First-principles data

Formula, Symmetry, Method, Theoretical bandgap [eV]
Ba2SrBiO6, "P21/c, no. 14", DFT-HSE06, 0.23
orthorhombic CoP, -, DFT-HSE06, 0.00
Cs2KInSb2, "Ibam, no. 72", r2SCAN+rVV10, 1.24
Ca6PoSe5, "C2/m, no. 12", DFT-HSE06, 2.62
MnSiPO, Pmc21, DFT-r2SCAN, 0.26
InGaSe3, "Cc, no. 9", DFT-HSE06, 1.76
C7H10BrNO4S, P-1, DFT-HSE06, 4.97
Na2CeCo3F12, "R-3m, no. 166", r2SCAN+U, 1.26
C20H11NO2, "C2/c, no. 15", DFT-HSE06, 2.65
KMnNpCl6, "P-31c, no. 163", r2SCAN+U+rVV10, 1.90
C4H6ClN3O5, "Pca21, no. 29", r2SCAN+rVV10, 3.87
MgSiF6, P-31c, DFT-HSE06, 10.33